When a F-on-O substitution next to a Ti-on-Hf substitution in HfO₂ (Pca2₁) (q = -1, S = 1, 3-coordinate O site, mean O–Hf distance 2.10 Å, near-C1 symmetry) is calculated with DD-PBE0 on HSE06 geometries (remark: the electron may be partly the host's own), the net spin on all the F atoms is 0.04 electrons, the net spin on all the Hf atoms is 0.08 electrons, the net spin on all the O atoms is 0.23 electrons and the net spin on all the Ti atoms is 1.66 electrons.
We ran r2SCAN on HSE06 geometries on a F-on-O substitution next to a La-on-Zr substitution in zircon (ZrSiO₄) (Q = -1, S = 1/2, point group ~Cs) (remark: this charge is never the stable one) and found that its net spin on all the F atoms is 0.03 electrons, its net spin on all the La atoms is 0.00 electrons, its net spin on all the O atoms is 0.18 electrons, its net spin on all the Si atoms is 0.02 electrons and its net spin on all the Zr atoms is 0.77 electrons.